O-for-N substitution in the TiN(001)/a-HfO<sub>2</sub>/TiN(001) stack, topmost electrode plane facing the oxide at interface 1, 5 Ti ligands, N<sub>s</sub> = 8.6×10¹³ cm⁻²
functional: LAK
remark: one site in one model; not checked against measurements
ΔE<sub>f</sub> at the gate-electrode Fermi level, O<sub>2</sub> and N<sub>2</sub> molecules as references: -2.39 eV

O on N's site in a stack of monoclinic ZrO2(010) between TiN(001) electrodes with 5.5 more O per nm², 4.3 Å inside the electrode from interface 1, at a site bonded to 6 Ti, 9.2×10¹³ per cm²
functional: r²SCAN
remark: one site in one model; not checked against measurements
ΔE<sub>f</sub> at the gate-electrode Fermi level, O<sub>2</sub> and N<sub>2</sub> molecules as references: -1.65 eV